LaH2I (R-3m), sheet, 2 layers / optB88-vdW / ionization energy 5.9 eV
NaRhS₂ (P3̄m1), (112̄0) surface plane, 7.2 Å film / HSE06 / ionization energy 5.3 eV
ReTe₂ (P1̄), 2D sheet, 1 layer / LDA / ionization energy 4.8 eV
Gd2S3-type Y₂O₃ (Pnma), (001) surface plane, 12.8 Å film / PBEsol / ionization energy 4.0 eV
ordered PtS₁.₅Se₀.₅ (P2/m), 2D sheet, 2 layers / r²SCAN+D3(BJ) / ionization energy 5.7 eV
LiBC (P63/mmc), (11-20) surface, 5.5 Å film / PBEsol / ionization energy 4.3 eV
TiSn₃S₈ (P2/m), 2D sheet, 2 layers / TASK / ionization energy 6.9 eV
SrS2 (C2/c), (010) surface, 6.7 Å film / PBEsol / ionization energy 4.0 eV